compound	space group	system	functional	remark	cell volume per atom [Å³/atom]
AlSF	P21/m	-	r2SCAN+D3(BJ)	-	18.7
Ba3OS2	P-3m1	ordering with P3m1 symmetry, 17% of pairs unlike	GGA-PBEsol	-	27.6
GaY3Se2	Immm	pressurized to 6 GPa	PET-MAD-S 1.6 (machine-learned potential)	-	23.2
HfPbK2Se4	P2/m	-	r2SCANh	-	28.7
PtCaGe2	R-3m	-	vdW-DF3-opt1	-	19.6
WNb6TaC4	P3m1	-	PET-OMAD-S (machine-learned potential)	-	13.6
MnTi2CrZr2	Cmcm	-	HSE06 hybrid DFT	doubtful: it relaxed to a cell whose proportions differ from the given one's by over 8%	16.8
RhLaH6	R-3m	-	r2SCAN meta-GGA	-	9.3